Calculated properties

Crystal	Symmetry	System	Theory	Result
tetragonal CdSb2	I4_122	(1 1 0) surface	r2SCAN+rVV10	surface energy γ 0.47 J/m^2
orthorhombic K2PdSe2	Immm	-	HISS	calculated Eg (HISS) 1.95 eV; calculated HISS minimum direct gap minus fundamental gap 0.86 eV
monoclinic MgTi5N6	C2/m	Cl at infinite dilution	r²SCAN	N-site substitutional solution enthalpy of Cl 1.11 eV; heat of solution of chlorine on the nitrogen sublattice at the solubility limit 4.35 eV; change in supercell volume on replacing one nitrogen atom with chlorine 12.2 Å³
triclinic BiIn24Al7N32	P1	-	HSEsol	E_f -0.28 eV/atom
hexagonal NiRh3	P6_3/mmc	-	OFR2	E_f 0.06 eV/atom
monoclinic Mg6PdIn3	P2_1/m	-	r2SCAN+rVV10	magnetic moment per atom 0.00 μB per atom
trigonal Rb3Bi2I6Cl3	P-3m1	-	r2SCAN+rVV10	E_f -1.24 eV/atom
ThSi2-type yttrium disilicide	I4_1/amd	-	r2SCAN+rVV10	E_f -0.59 eV/atom
monoclinic TiSi2O6	C2/c	-	r²SCAN	bulk elastic modulus 114 GPa
orthorhombic Ta4MoFe	Cmmm	-	r²SCAN	density ρ 14.78 g/cm³; energy above the convex hull of competing phases 22 meV/atom; energy of cohesion 7.11 eV/atom; total density of states (TDOS) at EF 0.53 per eV per atom
C15 Laves phase BaPd2	Fd-3m	-	r²SCAN	E_f -0.65 eV/atom
MnSn4	I4/mmm	-	r²SCAN	mean atomic volume 25.5 Å3/atom
orthorhombic Ca6Pd5	Immm	(0 1 1) surface	r²SCAN	workfunction 2.69 eV
monoclinic K3LiPtO4	C2/c	-	HSE	calculated minimum direct band gap 1.59 eV; calculated Eg (with SOC) 1.66 eV; density ρ 4.29 g/cm³; energy above the convex hull of competing phases -4 meV/atom
orthorhombic AgZnInTe3	C222_1	(3 0 1) surface	r2SCAN+rVV10	surface energy γ 0.44 J/m^2
rhombohedral Ba2MnRuO6	R-3m	neutral vacancy on the O sublattice	r²SCAN	change in total cell magnetization due to one vacancy 0.00 μ_B
Nb5S4	I4/m	-	r²SCAN	elongation of the Wulff shape 1.35; flatness of the crystal's equilibrium form 1; Wulff area fraction of the main facet family 43 %; mean specific surface energy of the Wulff polyhedron 1.07 J/m^2; ΔEf (5 nm particle) -0.870 eV/atom; equilibrium crystal shape (ECS) sphericity Ψ 0.91
A15 W3Si	Pm-3n	-	r²SCAN	E_f -0.05 eV/atom
monoclinic ZrTaSe4	P2/m	-	r2SCAN+rVV10	density ρ 6.86 g/cm³; energy above the convex hull of competing phases 38 meV/atom; energy of cohesion 5.37 eV/atom; total density of states (TDOS) at EF 0.36 per eV per atom
ZrCo2B2	I4/mmm	-	r²SCAN	mean atomic volume 10.2 Å3/atom
monoclinic Ag2CdGeTe2Se2	C2	-	r²SCAN	high-frequency dielectric constant ε∞ (r2SCAN) 9.78
monoclinic Sr2DyMoO6	P2_1/c	-	HSE	density ρ 6.36 g/cm³; energy above the convex hull of competing phases 4 meV/atom
triclinic Mn4Ru3Ga2	P-1	-	r²SCAN	E_f -0.25 eV/atom
orthorhombic Mn2Ni2GeSi	Pmc2_1	-	r²SCAN	bulk elastic modulus 140 GPa